compound & case & method & remark & result \\
\hline
amorphous Ta$_{2}$O$_{5}$ surface with an OH density of 4.7 nm⁻² & MoO2Cl2 adsorbed on a full inhibitor layer of trimethoxy(propyl)silane (bound by Si(nPr)(OMe)3 + H* → SiC5H13O2* + CH4O; 1.6 per nm²), 1.27 nm² cell & r2SCAN+rVV10 & one patch of a glass that a learned potential made; the slab has a lower form & shortest distance from the molecule's O to the surface's H 1.80 angstrom; shortest distance from the molecule's Mo to the surface's O 2.22 angstrom; h(Mo) of the precursor above the uppermost heavy atom of the unperturbed layer -2.2 angstrom; adsorbate net charge from Bader analysis -0.12 e \\
amorphous Al2O3 with 7.2 OH per nm² & MoO2Cl2 adsorbed on a full inhibitor layer of pyrrole (bound by pyrrole + OH* → C4H4N* + H2O; 2.7 per nm²), 1.11 nm² cell & r2SCAN+rVV10 & one patch of a glass that a learned potential made; the slab has a lower form & shortest distance from the molecule's O to the surface's H 1.92 angstrom; shortest distance from the molecule's O to the surface's Al 1.95 angstrom; h(Mo) of the precursor above the uppermost heavy atom of the unperturbed layer -0.3 angstrom; adsorbate net charge from Bader analysis -0.20 e \\
a-Si$_{3}$N$_{4}$ surface bearing 4.3 NH$_{2}$ groups and 4.3 NH groups per nm² & 2,2,6,6-tetramethyl-3,5-heptanedione (enol) adsorbed, 2.33 nm² cell & r2SCAN+rVV10 & one patch of a glass that a learned potential made; the slab has a lower form & shortest distance from the molecule's O to the surface's H 2.29 angstrom; adsorbate net charge from Bader analysis 0.00 e \\
SiOCH, modeled as methylated amorphous SiO$_{2}$ with 2.8 Si-CH$_{3}$ and 1.4 OH per nm² & tricarbonyl(trimethylenemethane)ruthenium adsorbed, 1.45 nm² cell & r2SCAN+rVV10 & one patch of a glass that a learned potential made; the slab may have a lower form & shortest distance from the molecule's O to the surface's H 2.10 angstrom; adsorbate net charge from Bader analysis 0.00 e \\
amorphous WO$_{3}$ surface bearing 4.1 OH groups per square nanometer, a model of the native oxide on W metal & tris(acetylacetonato)ruthenium adsorbed, 1.46 nm² cell & r2SCAN+rVV10 & one patch of a glass that a learned potential made & shortest distance from the molecule's O to the surface's H 1.54 angstrom; adsorbate net charge from Bader analysis 0.11 e \\
non-crystalline RuO$_{2}$ skin on Ru(0001) carrying 3.8 OH groups per nm² (native oxide of ruthenium, modelled) & tricarbonyl(trimethylenemethane)ruthenium adsorbed on a full inhibitor layer of acetic acid (bound by AcOH + OH* → C2H3O2* + H2O; 3.8 per nm²), less one molecule per cell,, 1.57 nm² cell & r2SCAN+rVV10 & one patch of a glass that a learned potential made; the reference layer relaxed to a lower form & shortest distance from the molecule's O to the surface's H 2.25 angstrom; h(Ru) of the precursor above the uppermost heavy atom of the unperturbed layer 0.0 angstrom; adsorbate net charge from Bader analysis 0.00 e \\